DFT results

1. Cu7Nb in Fm-3m, cubic, +1.6% biaxial strain in (001), no Poisson relaxation: r2SCAN meta-GGA (remark: doubtful) density of states within about 0.2 eV of the Fermi level 0.451 states/eV per atom, largest spin moment on one atom 1.061 μB